1. Cu9Ni2Au intermetallic (P4/mmm, #123): PBEsol crystal density 10.52 g/cm³, avg. NN distance r_NN 2.498 Å, cell parameter a 3.616 Å, unit-cell parameter c 10.70 Å, average Cu-site bond length (12 nearest neighbors) 2.546 Å
2. iron yttrium oxide (Fe2YO) (Imma, #74): PBEsol crystal density 6.504 g/cm³, avg. NN distance r_NN 1.991 Å, cell parameter a 4.872 Å, unit-cell parameter c 6.546 Å, average Y-site bond length (20 nearest neighbors) 3.214 Å
3. ZrSn2SSe5 (P3m1, #156): r2SCAN+rVV10 crystal density 5.423 g/cm³, avg. NN distance r_NN 2.678 Å, cell parameter a 3.796 Å, unit-cell parameter c 18.54 Å, average Zr-site bond length (6 nearest neighbors) 2.644 Å
4. Au2CdGeS3Te (Cm, #8): HSE06 crystal density 6.618 g/cm³, avg. NN distance r_NN 2.360 Å, cell parameter a 8.496 Å, lattice constant b 8.043 Å, unit-cell parameter c 7.223 Å, ∠(a, c) of the conventional cell 125.3 degrees
5. Hf4Te3Se5 (Pm, #6): r2SCAN crystal density 7.391 g/cm³, avg. NN distance r_NN 2.691 Å, cell parameter a 6.481 Å, lattice constant b 3.874 Å, unit-cell parameter c 13.36 Å, ∠(a, c) of the conventional cell 91.78 degrees
6. CdSn4S2Te3 (I4/mmm, #139): r2SCAN crystal density 5.945 g/cm³, avg. NN distance r_NN 2.902 Å, cell parameter a 4.286 Å, unit-cell parameter c 31.45 Å, average Cd-site bond length (6 nearest neighbors) 3.094 Å
7. In6Te2S (C2/m, #12): PBEsol crystal density 6.388 g/cm³, avg. NN distance r_NN 2.942 Å, cell parameter a 13.21 Å, lattice constant b 4.221 Å, unit-cell parameter c 9.128 Å, ∠(a, c) of the conventional cell 94.43 degrees
8. zinc-blende GaN (F-43m, #216), -1.6% [110] uniaxial strain: HSE06 crystal density 6.167 g/cm³, avg. NN distance r_NN 1.938 Å, minimum distance from N to its nearest neighbors 1.938 Å, longest N bond length in the first coordination shell 1.946 Å, average lateral strain 0.387 % [experimental value: unstrained GaN (zincblende, F-43m): density = 6.08 g/cm³]
9. ZnHgSeTe (P3m1, #156): r2SCAN crystal density 6.777 g/cm³, avg. NN distance r_NN 2.588 Å, cell parameter a 4.339 Å, unit-cell parameter c 21.31 Å, average Zn-site bond length (4 nearest neighbors) 2.598 Å
10. YHfPt2 intermetallic (P4/mmm, #123): r2SCAN crystal density 13.79 g/cm³, avg. NN distance r_NN 2.880 Å, cell parameter a 3.334 Å, unit-cell parameter c 7.126 Å, average Pt-site bond length (13 nearest neighbors) 3.081 Å
11. B2 RuGa, (001) plane strained biaxially by +1.5%: r2SCAN crystal density 10.35 g/cm³, avg. NN distance r_NN 2.611 Å, minimum distance from Ga to its nearest neighbors 2.611 Å, longest Ga bond length in the first coordination shell 2.611 Å, strain perpendicular to the (001) plane -1.507 %
12. Cu4I3Cl (P-43m, #215), (001) plane strained biaxially by -0.5%: r2SCAN crystal density 5.535 g/cm³, avg. NN distance r_NN 2.467 Å, minimum distance from Cl to its nearest neighbors 2.394 Å, longest Cl bond length in the first coordination shell 2.394 Å, strain perpendicular to the (001) plane 0.787 %